First-principles data

Formula & Symmetry & Theory & Remark & Energy of formation [eV per atom] & lab value \\
\hline
CsKCl2 & Cmcm & PBEsol & - & -1.95 & - \\
Cr$_2$SeTe & P4mm, no. 99 & rev-vdW-DF2 & - & -0.11 & - \\
AuLi$_2$AsTe$_4$ & P$\bar{4}$2m, no. 111 & r2SCAN & doubtful: it includes the strain energy of another functional's geometry & -0.34 & - \\
NaBi$_2$ & Fd$\bar{3}$m, no. 227 & AM05+SOC & doubtful: it includes the strain energy of another functional's geometry & -0.15 & - \\
KCdSb & P6$_3$mc, no. 186 & PET-OMat-S (machine-learned potential) & - & -0.33 & - \\
InSbSe2Te & R3m & PBEsol+D3 & - & -0.33 & - \\
Ge$_3$HfSn$_2$O$_9$ & P4mm, no. 99 & rVV10 & - & -1.71 & - \\
AuCrSe2 & P-3m1 & RPBE & doubtful: it includes the strain energy of another functional's geometry & -0.13 & - \\
MgZnFe$_2$F$_{10}$ & C2, no. 5 & LAK & not the ground state; doubtful: it includes the strain energy of another functional's geometry & -2.99 & - \\
BaSnS3 & Imma & PBE & - & -1.01 & - \\
Sc$_4$AlN$_5$ & R$\bar{3}$m, no. 166 & WC & doubtful: it includes the strain energy of another functional's geometry & -2.15 & - \\
NbSn3S2Se6 & P3m1 & LDA & doubtful: it includes the strain energy of another functional's geometry & -0.48 & - \\
Sr$_2$TiMnSe$_6$ & Fm$\bar{3}$m, no. 225 & revPBE & doubtful: it includes the strain energy of another functional's geometry & -0.94 & - \\
CeYCo$_4$Si$_4$ & C2/m, no. 12 & PET-OMat-S (machine-learned potential) & - & -0.80 & - \\
TiNbCo$_3$Al$_3$ & R$\bar{3}$m, no. 166 & LDA & doubtful: it includes the strain energy of another functional's geometry & -0.29 & - \\
LiPdGa$_2$ & Pm$\bar{3}$m, no. 221 & r2SCAN & - & -0.47 & - \\
CaCd2Zn3O6 & P3m1 & PBE & - & -1.47 & - \\
Cd2Sn2C3 & R3m & PBE+D2 & doubtful: it includes the strain energy of another functional's geometry & 1.04 & - \\
MgTl$_2$C$_2$ & P$\bar{3}$m1, no. 164 & revPBE & - & 1.28 & - \\
Ta$_2$Ag & P$\bar{3}$m1, no. 164 & BLYP & - & 0.36 & - \\
TaTi3Si3Ge & Pm & PET-OMAD-S (machine-learned potential) & - & -0.74 & - \\
LaSi$_2$TaO$_8$ & I$\bar{4}$, no. 82 & RPBE & doubtful: it includes the strain energy of another functional's geometry & -2.68 & - \\
BaMoSb$_2$ & I4/mmm, no. 139 & SevenNet-l3i5 (machine-learned potential) & - & -0.36 & - \\
mercurous iodide & F$\bar{4}$3m, no. 216 & rev-vdW-DF2 & - & -0.13 & Hg2I2 (I4/mmm): formation enthalpy = -121 kJ/mol (298 K) \\